First-principles data

crystal	space group	method	remark	hole conductivity effective mass (directional harmonic mean) [m0]
FrCs<sub>3</sub>I<sub>4</sub> (francium cesium iodide)	No. 65	N12	doubtful	1.352